Computed values

| compound | space group | case | theory | remark | result |
|---|---|---|---|---|---|
| rock-salt titanium(IV) carbide(110) | - | 15.3 Å thick | LDA | - | mean density of states in a window of roughly ±0.2 eV centred on EF 0.334 states/eV per atom |
| orthorhombic NiPdGe₂ | Pmn2₁ | - | AM05 | - | mean density of states in a window of roughly ±0.2 eV centred on EF 0.282 states/eV per atom |
| orthorhombic TaNb(010) | Cmmm | 9.3 Å thick | GGA-PBEsol | - | mean density of states in a window of roughly ±0.2 eV centred on EF 1.330 states/eV per atom |
| TiSi2-type titanium digermanide(001) | - | 6.6 Å thick | r²SCAN | - | mean density of states in a window of roughly ±0.2 eV centred on EF 0.998 states/eV per atom |
| BaSi | Cmcm | (100) surface, 4.9 Å film | BLYP | - | mean density of states in a window of roughly ±0.2 eV centred on EF 0.788 states/eV per atom |
| rhombohedral Ti₄CN₃(11-20) | R-3m | 7.5 Å thick | GGA-PBEsol | - | mean density of states in a window of roughly ±0.2 eV centred on EF 0.389 states/eV per atom |
| orthorhombic ZrTiSi₂(100) | Pmn2₁ | 7.5 Å thick | PW91 | - | mean density of states in a window of roughly ±0.2 eV centred on EF 0.591 states/eV per atom |
| tetragonal Fe2B | I4/mcm | (101) surface, 8.0 Å film | GGA-PBE | - | mean density of states in a window of roughly ±0.2 eV centred on EF 0.784 states/eV per atom; electron spin polarization in an energy window around EF -27.69 %; maximum local spin moment 2.466 μB |
| trigonal ZrTaCN(11-20) | P3m1 | 9.4 Å thick | GGA-PBE | - | mean density of states in a window of roughly ±0.2 eV centred on EF 0.431 states/eV per atom |
| tetragonal PtNi₂(100) | I4/mmm | 6.6 Å thick | LDA | doubtful: the cell's symmetry or starting geometry may have kept it from a lower structure | mean density of states in a window of roughly ±0.2 eV centred on EF 1.888 states/eV per atom; electron spin polarization in an energy window around EF -58.71 %; maximum local spin moment 0.782 μB |
| zinc-blende FeN | F-43m | (110) surface, 7.5 Å film | r²SCAN | - | mean density of states in a window of roughly ±0.2 eV centred on EF 0.517 states/eV per atom |
| orthorhombic Si₃C(100) | Pmn2₁ | 5.0 Å thick | r²SCAN | - | mean density of states in a window of roughly ±0.2 eV centred on EF 0.170 states/eV per atom |
| tetragonal SrAu₂As₂(100) | P4/nmm | 6.8 Å thick | revPBE+D3(BJ) | - | mean density of states in a window of roughly ±0.2 eV centred on EF 0.350 states/eV per atom |
| monoclinic TaWSi₄ | C2/m | - | GGA-PBEsol | - | mean density of states in a window of roughly ±0.2 eV centred on EF 0.239 states/eV per atom |
| orthorhombic MoReS₄ | Pmma | nanosheet, 2L | LDA+SOC | - | mean density of states in a window of roughly ±0.2 eV centred on EF 0.464 states/eV per atom |
| orthorhombic MoReS₂Te₂(110) | Imm2 | 5.0 Å thick | GGA-PBEsol | - | mean density of states in a window of roughly ±0.2 eV centred on EF 0.471 states/eV per atom |